crystal, symmetry, method, result
ScIrF6, "R-3, #148", r²SCAN, main component V_zz of the EFG tensor at Ir 0.72 ×10²¹ V/m²; quadrupole asymmetry parameter for iridium 0.00
Ba3PtAu, "C2/m, #12", r²SCAN, main component V_zz of the EFG tensor at Pt -8.12 ×10²¹ V/m²; quadrupole asymmetry parameter for platinum 0.35; main component V_zz of the EFG tensor at Au -5.91 ×10²¹ V/m²; quadrupole asymmetry parameter for gold 0.02; magnitude of the Au quadrupole coupling constant 78.1 MHz; highest NQR transition frequency for Au 39.1 MHz
Sc5PtCu2, "I4/mcm, #140", r²SCAN, main component V_zz of the EFG tensor at Pt -3.08 ×10²¹ V/m²; quadrupole asymmetry parameter for platinum 0.00
Ni3Ir, Pmm2, r²SCAN, main component V_zz of the EFG tensor at Ir -4.62 ×10²¹ V/m²; quadrupole asymmetry parameter for iridium 0.05; magnitude of the Ir quadrupole coupling constant 91.1 MHz; highest NQR transition frequency for Ir 45.6 MHz
Sc3Pt2Ga4, "C2/m, #12", r²SCAN, main component V_zz of the EFG tensor at Pt 16.0 ×10²¹ V/m²; quadrupole asymmetry parameter for platinum 0.35
Mg6PdAu, "I4/mmm, #139", r²SCAN, main component V_zz of the EFG tensor at Pd 0.08 ×10²¹ V/m²; magnitude of the Pd quadrupole coupling constant 1.34 MHz; highest NQR transition frequency for Pd 0.403 MHz; main component V_zz of the EFG tensor at Au 4.92 ×10²¹ V/m²; quadrupole asymmetry parameter for gold 0.00
BaMgAu2Ga2, "P-3m1, #164", r²SCAN, main component V_zz of the EFG tensor at Au 10.7 ×10²¹ V/m²; quadrupole asymmetry parameter for gold 0.00; magnitude of the Au quadrupole coupling constant 142 MHz; highest NQR transition frequency for Au 71.1 MHz
AuIrTe4, "P2/m, #10", r2SCAN+rVV10, main component V_zz of the EFG tensor at Au 26.5 ×10²¹ V/m²; quadrupole asymmetry parameter for gold 0.26; magnitude of the Au quadrupole coupling constant 350 MHz; highest NQR transition frequency for Au 177 MHz; main component V_zz of the EFG tensor at Ir 7.77 ×10²¹ V/m²; quadrupole asymmetry parameter for iridium 0.30
CuHgSeCl, Pbam, r²SCAN, main component V_zz of the EFG tensor at Hg -53.4 ×10²¹ V/m²; quadrupole asymmetry parameter for mercury 0.07
CaIr4In2Sn4, "I-42m, #121", r²SCAN, main component V_zz of the EFG tensor at Ir 11.5 ×10²¹ V/m²; quadrupole asymmetry parameter for iridium 0.74
LaIrAs2, "R-3m, #166", r²SCAN, main component V_zz of the EFG tensor at Ir 4.56 ×10²¹ V/m²; quadrupole asymmetry parameter for iridium 0.00
Cr2Rh6Ir, C2/m, r²SCAN, main component V_zz of the EFG tensor at Ir -7.20 ×10²¹ V/m²; quadrupole asymmetry parameter for iridium 0.16
AuZn2, "I4/mmm, #139", r²SCAN, main component V_zz of the EFG tensor at Au -21.0 ×10²¹ V/m²; quadrupole asymmetry parameter for gold 0.00; magnitude of the Au quadrupole coupling constant 278 MHz; highest NQR transition frequency for Au 139 MHz
La2RhIr3, "R-3m, #166", r²SCAN, main component V_zz of the EFG tensor at Ir -25.1 ×10²¹ V/m²; quadrupole asymmetry parameter for iridium 0.13; magnitude of the Ir quadrupole coupling constant 495 MHz; highest NQR transition frequency for Ir 248 MHz
Hf2Au2Al, "Cmmm, #65", r²SCAN, main component V_zz of the EFG tensor at Hf -7.35 ×10²¹ V/m²; quadrupole asymmetry parameter for hafnium 0.39; magnitude of the Hf quadrupole coupling constant 599 MHz; highest NQR transition frequency for Hf 126 MHz; main component V_zz of the EFG tensor at Au 36.6 ×10²¹ V/m²; quadrupole asymmetry parameter for gold 0.27
NiIr, "Pnma, #62", r²SCAN, main component V_zz of the EFG tensor at Ir 2.69 ×10²¹ V/m²; quadrupole asymmetry parameter for iridium 0.61
Ba2MgPtAu, "P4/nmm, #129", r²SCAN, main component V_zz of the EFG tensor at Pt 6.64 ×10²¹ V/m²; quadrupole asymmetry parameter for platinum 0.00; main component V_zz of the EFG tensor at Au -4.98 ×10²¹ V/m²; quadrupole asymmetry parameter for gold 0.00; magnitude of the Au quadrupole coupling constant 65.9 MHz; highest NQR transition frequency for Au 32.9 MHz
BaAu2SiTe4, I-42m, r2SCAN+rVV10, main component V_zz of the EFG tensor at Au 20.8 ×10²¹ V/m²; quadrupole asymmetry parameter for gold 0.00
ScRhIr2B, "P4/mmm, #123", r²SCAN, main component V_zz of the EFG tensor at Ir -15.4 ×10²¹ V/m²; quadrupole asymmetry parameter for iridium 0.30; magnitude of the Ir quadrupole coupling constant 305 MHz; highest NQR transition frequency for Ir 155 MHz; main component V_zz of the EFG tensor at B 0.30 ×10²¹ V/m²
Au2ZnGa2, P-3m1, r²SCAN, main component V_zz of the EFG tensor at Au 4.32 ×10²¹ V/m²; quadrupole asymmetry parameter for gold 0.00; magnitude of the Au quadrupole coupling constant 57.2 MHz; highest NQR transition frequency for Au 28.6 MHz
Sc6Pt2C, "P21/c, #14", r²SCAN, main component V_zz of the EFG tensor at Pt 12.3 ×10²¹ V/m²; quadrupole asymmetry parameter for platinum 0.86
Ni15PtAl4, "P4/mmm, #123", r²SCAN, main component V_zz of the EFG tensor at Pt 1.90 ×10²¹ V/m²; quadrupole asymmetry parameter for platinum 0.00
CsAuSnSe3, C2/m, r2SCAN+rVV10, main component V_zz of the EFG tensor at Au -51.8 ×10²¹ V/m²; quadrupole asymmetry parameter for gold 0.07
Ti4AuC2, Cmcm, r²SCAN, main component V_zz of the EFG tensor at Au 25.7 ×10²¹ V/m²; quadrupole asymmetry parameter for gold 0.57; magnitude of the Au quadrupole coupling constant 341 MHz; highest NQR transition frequency for Au 179 MHz